zinc-blende SiGe, +2% uniaxial strain along [111] / optB86b-vdW (remark: doubtful: the k-points may have missed a band edge, or a crossing of bands) / effective mass of electrons: 0.28 m_e
trigonal Zn₃CdS₄ (space group No. 156) / mBJ / effective mass of electrons: 0.32 m_e